Calculated properties

r²SCAN+rVV10 run on Co monomer on Cu(100) with a quarter of the first-layer atoms replaced by Si (remark: the adatom is metastable, as it's lower once it enters or rearranges the surface; the added element's arrangement is assumed) finished: energy change on exchange with a surface atom = -0.308 eV